formula & symmetry & case & theory & remark & result \\
\hline
La/Nb co-substituted Pca2₁ HfO2 (La on 6.25% of cation sites, Nb on 6.25% of cation sites) & - & fully relaxed (zero stress), one Hf28La2Nb2O64 SQS realization, single ferroelectric domain, Voigt axes 1 ∥ long lattice vector and 3 ∥ P counted from fluorite & DFT (LDA) & not checked against measurements & d33 piezoelectric coefficient -3.3 pm/V; d31 piezoelectric coefficient -2.1 pm/V; d32 piezoelectric coefficient -1.4 pm/V; d15 piezoelectric coefficient -1.9 pm/V; d24 piezoelectric coefficient 8.6 pm/V; piezoelectric strain coefficient d33,f of a laterally clamped film, along c -4.53 pm/V \\
dissociative (e,2e) reaction of gas-phase SeO2F2 leading to neutral SeO2F and the F⁺ ion & - & - & PBE0-D3(BJ)//ωB97X-D3(BJ) & not checked against measurements & thermochemical onset at 0 K 20.66 eV \\
interstitial fluorine impurity at the (101) twin interface in C54 TiSi2 & - & 2.49 at./nm² of solute, a < b < c & DFT (r2SCAN) & - & minimum F-Si distance 1.71 angstrom; minimum F-Ti distance 2.28 angstrom; expansion normal to the boundary relative to the clean boundary 0.25 angstrom \\
gas-phase reaction RuO4 + Si(OH)(NH2)3 → RuO3(OSi(NH2)3)(OH) & - & second reactant: a molecular model of a silanol on nitride; surface modeled: silicon nitride & ωB97X-D3(BJ) & a species has a lower, rearranged form & Hirshfeld atomic charge q(Ru) in the product 1.05 e \\
amorphous SiO2 surface with an OH density of 4.1 nm⁻² & - & reaction [C4H9O3P]H* + MoO2Cl2 → [C4H9O3P]MoO2Cl* + HCl at a full inhibitor layer of butylphosphonic acid (bound by BuPO3H2 + OH* → PC4H10O3* + H2O; 3.4 per nm²), cell footprint 1.45 nm² & optB88-vdW//r²SCAN+rVV10 & not checked against measurements; one patch of a glass that a learned potential made; the slab has a lower form & ΔE_TS (vs. separated reactants) -0.45 eV; E_TS − E_IS, with the adsorbed state as initial state (IS) 0.43 eV \\
interstitial Cl in amorphous In-Zn-O with an In/Zn atomic ratio of 5/1 & - & charge -1, as a chloride ion, with Cl bonded to In at 2.55 Å, In at 2.89 Å & DFT (r2SCAN) & a learned potential made the glass & highest harmonic frequency from a partial Hessian of the defect atoms only 250 1/cm; AIM charge q(Cl) of that atom -0.70 e \\
O vacancy near the interface of SiO2 deposited on the polar faces of GaN & - & a-SiO2/GaN(0001) Ga-face, interface 1, 0.7 Å into the a-SiO2, site bonded to 2 Ga and 1 Si & HISS & one site in one model; shallow levels aren't counted & stable charge state q at E_F = E_V (GaN) 2 e; stable charge state for the Fermi level at the GaN conduction band minimum -1 e \\
In4PbBi3 & I4/mcm, no. 140 & r2SCAN-relaxed structure & HSE06 + Boltzmann transport with a constant relaxation time & the same calculation in r2SCAN missed its lab check on Hall coefficients for a constant mean free path; without dispersion, so weakly bound layers or chains may lie too far apart; so anisotropic that a polycrystal's value can lie far from the mean & ordinary Hall coefficient R_0 at 295 K in a weak field parallel to a (negative for electron-like carriers) 12.4 ×10⁻¹⁰ m³/C; ordinary Hall coefficient R_0 in the low-field limit (T = 295 K, H ∥ c, negative for electrons) 6.11 ×10⁻¹⁰ m³/C; orientation-averaged normal Hall coefficient at 295 K (low field, negative for n-type conduction) 10.3 ×10⁻¹⁰ m³/C \\
gas-phase dissociative electron attachment e⁻ + SiMe(OH) → SiMe + OH⁻ & - & - & r²SCAN-D4//ωB97X-D3(BJ) & not checked against measurements & thermochemical onset at 0 K 3.47 eV \\
bare W(110) substrate & - & ordered monolayer of the amine C12H27N (R-NH2 → RNH2*, R = dodecyl), 2-molecule cell, 4.04 molecules/nm² & optB88-vdW on rev-vdW-DF2 geometries & not checked against measurements & energy change per molecule on reaction of the gas with the uncoated surface (negative if energy is released) -2.48 eV \\
isolated neutral Tc–Rh diatomic system & - & b = 0 trajectory on the lowest electronic state found, as a function of relative translational energy & scalar-relativistic CCSD(T) & not checked against measurements; less sure, as one determinant describes the pair poorly & minimum approach distance at an energy of 300 eV 0.909 angstrom \\
antiparallel HfSe2 homobilayer with the stacking sequence AbC AcB & - & registry given bottom first, anions in caps, applied E_z = D/ε0 with z pointing up, frozen ions & HSE06 on r²SCAN+rVV10 geometries & not checked against measurements & out-of-plane electronic polarisability per unit area over ε_0 (gradient of the potential step against field) 10.18 angstrom \\
the reaction Al(N(CH3)2)Cl* → Al(N(CH3)2)* + Cl* on Al-terminated Al3Ta(110) & - & - & rev-vdW-DF2 & this method puts whole depositions too far uphill & ΔE_rxn (species adsorbed separately) 0.75 eV \\
GaAs & - & (Va_As + H_i) complex, lowest formation energy configuration for each q & DD-r²SCAN & - & lowest eigenvalue of the elastic dipole tensor in charge state 0 (positive for lattice expansion) -13.3 eV; median of the three elastic dipole tensor eigenvalues for the defect with charge 0 (positive when the crystal tends to expand) -3.3 eV; P_1 in the 0 charge state (elastic dipole principal values ordered P_1 ≥ P_2 ≥ P_3, positive for dilatation of the crystal) 3.3 eV \\
reaction RuH2(CO)2(g) + e⁻ → RuH(CO)2⁺(g) + H⁻(g) + e⁻ & - & - & ωB97M-V//ωB97X-D3(BJ) & not checked against measurements & thermochemical onset at 0 K 9.48 eV \\
Al5W & P6322, no. 182 & Va_Al, Al site, Wyckoff position 6g & LAK + defect scattering theory & not checked against measurements; only the initial slope, as a whole at.% may add far less; may not be converged with the cell's size & average residual resistivity per at.% over crystal directions, dilute limit 11.2 μΩ cm per at.% \\
bare TiN(100) slab & - & Mo(C6H6)2 adsorbed on a full inhibitor layer of bis(dimethylamino)dimethylsilane (bound by SiMe2(NMe2)2 → SiC4H12N* + C2H6N*; 1.1 per nm²), lateral cell area 1.78 nm², under 10 Pa of gas & transition-state theory on r²SCAN+rVV10 & not checked against measurements; a structure isn't fully relaxed; its electronic state is in doubt; with estimated vibrations & base-10 logarithm of the equilibrium fractional coverage of the intact adsorbate at 250 °C, without reactions -6.6 \\
hydroxyl-terminated α-Al2O3(0001) at a bridging OH coverage of 15.3 nm⁻² & - & surface O atom (bonded to 2 Al, and to Hf of the adsorbate; accepting an H bond from O; level with the adsorbate-free surface's top heavy atom) beside the adsorbed product of the step O-H* + Hf(NEt2)4 → O-Hf(NEt2)3* + HNEt2, adsorbed at an areal density of 0.73/nm² & PBEsol ΔSCF on r²SCAN+rVV10 geometries & its lab check passed, but had no case like this; the product may have lower forms & O 1s core-level binding energy (CLBE, from the surface's pre-adsorption vacuum level, aligned to one measured peak) 533.63 eV; E_B(O 1s) − E_B(substrate O 1s) -0.71 eV \\
monoclinic P21/c Hf0.5Zr0.5O2 co-doped with Ca (6.25%) and W (6.25%) on the cation sublattice & - & zero pressure, one Hf14Zr14Ca2W2O64 SQS & DFT (r2SCAN) & not checked against measurements & relative energy with respect to the ferroelectric Pca2_1 phase -43.1 meV per formula unit \\
the aqueous conversion of [Ga(HCO3)(OH)(H2O)4]⁺ (octahedral, singlet, ligand bound by 1 O, protonated at O) to [Ga(CO3)(H2O)4]⁺ (octahedral, singlet, ligand bound by 2 O) & - & balanced by liquid water; ligand, in any protonation state: carbonate & PBE0-D3(BJ)/SMD//B3LYP-D4 with no outer waters & not checked against measurements & standard Gibbs energy change at 25 °C 13.1 kJ mol⁻¹ \\
gas-phase dissociation CrO2HEt → CrO2Et + H & - & - & B2GP-PLYP-D3(BJ)//ωB97X-D3(BJ) & not checked against measurements; the double hybrid and the other functionals disagree; spin-contaminated & BDE(0 K) 3.46 eV \\
MgO & Fm-3m & Li on Mg's site next to interstitial H, in its lowest form at each charge & hybrid DFT (HSE06) & not checked against measurements & V_rel (q = 0) 2.1 Å³; lower bound over defect orientations of the formation energy change per unit tensile biaxial strain in the (001) plane, defect charge 0 -38 meV/%; upper bound over defect orientations of the formation energy change per unit tensile biaxial strain in the (001) plane, defect charge 0 -23 meV/%; rate of change of the formation energy with uniaxial-stress tensile strain along [110], q = 0, lowest value over orientations -53 meV/%; maximum ∂E_form/∂ε over orientations, uniaxial tension along [110] with lateral relaxation, charge state 0 17 meV/% \\
Cu2O(100) with 5.6×10¹⁴ cm⁻² bridging OH (copper native oxide model) & - & reaction O-H* + MoCl5 → O-MoCl4* + HCl at a full inhibitor layer of aniline (bound by aniline + OH* → C6H6N* + H2O; 4.2 per nm²), less one molecule per cell,, cell footprint 1.43 nm² & HSE06-D3(BJ)//r²SCAN+rVV10 & not checked against measurements; an unconfirmed saddle; its electronic state is in doubt & ΔE_TS (vs. separated reactants) -0.67 eV; E_TS(inhibited) − E_TS(uninhibited), each at its best site 1.33 eV \\
Si(111) slab with H atoms on the remaining surface sites & - & band of the umbrella of GeH3 bonded to Si (one mode per cell) at the reacting site after the step GeH4(g) → GeH3* + H* (at two neighbouring top atoms (bare Si and bare Si)), cell covering 1.2 square nanometres & rev-vdW-DF2 & not checked against measurements; the product may have lower forms & out-of-plane IR intensity per cell 82 km/mol \\
the gas-phase dissociative ionization e⁻ + YI3 → YI2 + I⁺ + 2 e⁻ & - & - & ωB97M-V//ωB97X-D3(BJ) & not checked against measurements; includes a large, rough spin-orbit shift & thermochemical onset at 0 K 14.15 eV \\
F_i defect in amorphous In-Ga-Zn oxide, cation ratio In:Ga:Zn = 3:1:1 & - & at a site where it rests at charge -1 as a fluoride ion, with F bonded to Ga at 1.95 Å, Zn at 2.12 Å, In at 2.25 Å, Fermi level at the conduction band minimum, against ½F2 & DD-PBE0 & a learned potential made the glass; not checked against measurements; one site in one model; includes a lasting rearrangement of the glass & defect formation energy, q = -1 -3.26 eV \\
freestanding HfO2 membrane with (112) faces and 8 cation layers, derived from the tetragonal P42/nmc polymorph & - & indexing cell 3.6 Å × 3.6 Å × 5.2 Å, NH3 uptake of 1 per 36 Å² per side & one-shot HSE06 on r²SCAN+rVV10 orbitals and geometries & not checked against measurements; it may have no barrier to the lower form; sensitive to the arrangement of H; only metastable & change in ionization potential relative to the bare film (from the bulk VBM, averaged over both surfaces) 1.17 eV \\
reaction Al(dmap)* → Al* + dmap* on Ni(111) & - & dmap: 1-dimethylamino-2-propoxide & rev-vdW-DF2 & DFT didn't follow the whole path & Al-O separation at the saddle point for the dissociating bond 2.46 angstrom; imaginary frequency of the transition state (magnitude, rigid slab) 119 1/cm; net Bader charge of the adsorbate at the transition state 0.37 e; change in forward activation energy on including zero-point energy -0.06 eV \\
elementary step MoO2Br2* → MoO2Br* + Br* on Zn-covered Mo(110) with 14.3 preadsorbed Zn atoms per nm² & - & 1.12 nm² of surface per periodic cell & RPBE//rev-vdW-DF2 & the barrier may be far too high, as the path may not begin at the reactant's lowest pose; DFT didn't follow the whole path; it binds differently on the clean surface & ΔΔE_TS (covered − clean, each vs. gas phase) 3.40 eV \\
O vacancy with two H inside, in amorphous InZnO (cation ratio In:Zn = 1:2) & - & site mean & hybrid DFT (HSE06) & a learned potential made the glass; not checked against measurements; a larger cell would probably lower r2SCAN's barrier at some sites & H2 formation barrier from two metal-bound H (lowest single hop, charge state 0) 1.26 eV; lowest single-step barrier from two metal-bound H atoms to one metal-bound H and a hydroxyl in charge state 0 1.14 eV \\
HMe-amd adsorbed on Ru/Si-terminated CsCl-type RuSi(110) & - & HMe-amd: N,N'-dimethylacetamidine & rev-vdW-DF2 & this method missed its lab check on binding energies & Gibbs adsorption energy within the harmonic approximation at 200 °C and 10 Pa 0.07 eV; Gibbs adsorption energy within the harmonic approximation at 300 °C and 10 Pa 0.35 eV; Gibbs adsorption energy within the harmonic approximation at 400 °C and 10 Pa 0.62 eV \\
gas-phase reaction BaCp2 → BaCp + Cp & - & - & a collision-limit estimate on CCSD(T)//PBE0-D3(BJ) & not checked against measurements & upper bound on log10(k∞/s⁻¹) at 200 °C -22.6; upper bound on log10(k∞/s⁻¹) at 300 °C -15.5; upper bound on log10(k∞/s⁻¹) at 400 °C -10.4 \\